Computed values

Formula	Symmetry	System	Functional	Remark	Result
Sc(C$_{3}$H$_{2}$O$_{4}$)$_{2}$(H$_{2}$O)$_{2}$⁻ (aq)	-	octahedral, singlet, ligand bound by 4 carboxyl O; ligand, in any protonation state: malonate	B3LYP-D4/C-PCM with no outer waters	-	shortest scandium–carboxyl oxygen bond length 2.051 Å; largest distance from Sc to a coordinated carboxyl O atom 2.077 Å; r$_{min}$(Sc–O$_{water}$) 2.206 Å; maximum Sc–O(water) bond length 2.223 Å
alpha-Al2O3	R-3c	interstitial Pt, charge -1, spin 1/2, about C1 symmetry, nucleus: O with 3 Al at 1.77 to 1.95 Å, 2.68 Å from the atom with the most spin	r2SCAN on HSE06 geometries	this charge is never the stable one	quadrupolar coupling constant χ of oxygen-17 1.66 MHz; Voronoi atomic spin population ρ 0.019 electrons
gas-phase oxidative addition of CH$_{4}$ to Ir(CH$_{2}$CHCH$_{2}$)(CO)$_{3}$ to form IrH(CH$_{2}$CHCH$_{2}$)(CH$_{3}$)(CO)$_{3}$	-	-	transition-state theory with Eckart tunneling on r2SCAN-D4//ωB97X-D3(BJ)	the same calculation in ωB97M-V missed its lab check on rates; may be far slower at low pressure	log10 k$_{HPL}$ at 100 °C (k in cm³/molecule/s) -34.7; log10 k$_{HPL}$ at 200 °C (k in cm³/molecule/s) -30.0; log10 k$_{HPL}$ at 300 °C (k in cm³/molecule/s) -26.9; log10 k$_{HPL}$ at 400 °C (k in cm³/molecule/s) -24.7
cubic elemental silicon (Si)	Fd$\bar{3}$m	Be interstitial at the perfect 60° dislocation, Burgers vector 1/2⟨110⟩, line along ⟨110⟩, glide plane (111), core structure: glide set, with a 5/7 ring and its core atoms paired along the line, one defect per 15.4 Å of line	HSE06 on r2SCAN geometries	not checked against measurements	lowest-formation-energy charge state in the dislocation core, E$_{F}$ at midgap 0.00 e; ground-state charge of the defect in bulk material away from the dislocation, E$_{F}$ at the middle of the band gap 1 e; charge transition level ε(+2/+1) in the bulk, relative to the VBM 0.42 eV; charge transition level ε(+1/0) in the bulk, relative to the VBM 0.89 eV
tetragonal niobium trialuminide (NbAl$_{3}$)	I4/mmm	D0_22, constant P = 4 GPa, tension ∥ [100], other stress components relaxed, stress and strain relative to the hydrostatically compressed cell	DFT (r2SCAN)	-	minimum phonon frequency over q-points commensurate with a small supercell at a tensile strain of 10% (excluding acoustic modes at Γ, imaginary given as negative) 3.26 THz; minimum phonon frequency over q-points commensurate with a small supercell at a tensile strain of 12.5% (excluding acoustic modes at Γ, imaginary given as negative) 2.65 THz
hexagonal hafnium diboride (HfB$_{2}$)	P6/mmm	zinc diffusion via vacancies, substituting for Hf, as a complex with a vacant Hf site	DFT (r2SCAN)	-	net atomic charge of Zn from Bader analysis, lowest-energy state 0.67 e; magnetic moment of Zn in the lowest-energy state 0 Bohr magnetons; relaxation volume in the lowest-energy state -2.5 Å^3; nearest zinc-boron separation in the lowest-energy state 2.14 Å
w-aluminium nitride	-	As$_{\mathrm{i}}$, charge state q = 0, spin S = 1/2	DFT-PBEsol	-	on-site IFC of As (softest axis) 4.6 eV/Å²; intermediate principal value of the onsite force-constant tensor Φ$_{ii}$ of the arsenic atom 23.6 eV/Å²; on-site IFC of As (stiffest axis) 34.6 eV/Å²
monoclinic hafnium(IV) oxide	-	Nb$_{\mathrm{Hf}}$–Zr$_{\mathrm{Hf}}$ complex, charge -1, spin 1, about C1 symmetry, nucleus: Nb with 7 O at 2.11 to 2.28 Å, part of the defect and with the most spin	r2SCAN on HSE06 geometries	not checked against measurements	eQV_zz/h of the ⁹³Nb nucleus 42.3 MHz
regular Al–Sn bond near the a-Al$_{2}$O$_{3}$/SnO(001) interface	-	0.7 Å into the SnO from interface 1, total charge 0, reaction: Al-Sn + NH3 → Al-NH2 + H-Sn	r2SCAN+rVV10	one path at one site in one model; may include a change elsewhere in the stack; not checked against measurements	energy change from the isolated neutral site and gaseous NH$_{3}$ to the initial state -0.56 eV; TS energy referenced to the separated reactants, neutral site and gas-phase NH$_{3}$ 2.27 eV; final-state energy relative to the isolated neutral site and gas-phase NH$_{3}$ 0.63 eV
beta-trisilicon tetranitride	-	Ag$_{\mathrm{i}}$, charge 0, spin 1/2, about C3h symmetry, nucleus: Si with 4 N at 1.72 to 1.77 Å, 2.71 Å from the atom with the most spin, mean of 3 alike	hybrid DFT (HSE06)	the isotropic part lacks core polarization	²⁹Si A-tensor principal component of least magnitude 1.85 MHz; ²⁹Si principal hyperfine coupling constant (intermediate in magnitude) 4.70 MHz; silicon-29 hyperfine interaction along the principal axis of strongest coupling 5.07 MHz
reconstructed clean C54-TiSi$_{2}$(001) after adsorption of 0.6 S per nm²	-	reaction S(g) → S(surface), 1.57 nm² slab cell	rev-vdW-DF2//r2SCAN+rVV10	not checked against measurements; a rebuilt layer, which a real surface needn't reach	avg. reaction energy, zero to current coverage -5.33 eV
cubic elemental ruthenium (Ru)	Fm$\bar{3}$m	(111)[11$\bar{2}$] shear with a fixed superimposed hydrostatic pressure of 4 GPa, other stresses relaxed to their hydrostatic values, stress and strain in excess of the hydrostatic preload	DFT (r2SCAN)	past the first instability in r2SCAN	strain normal to the shear plane at 10.5% shear strain 0.4 %; strain normal to the shear plane at 14% shear strain 0.8 %; strain normal to the shear plane at 17.5% shear strain 1.2 %; strain normal to the shear plane at 21% shear strain 1.7 %; strain normal to the shear plane at 24.5% shear strain 2.2 %